ordered SnPtSe2.5S1.5, nanosheet; DFT-PBEsol (remark: doubtful: the reference from which the result counts may be unsound); ionization energy 5.4 eV
2H-stannic sulfide [P-3m1], Sn-site Sb, 1 out of 9; PBE+D3(BJ); lattice constant a 3.672 Å; lattice constant c 5.788 Å; mean distance from the doped site to its 6 nearest neighbours 2.632 Å; change in volume per atom 0.094 %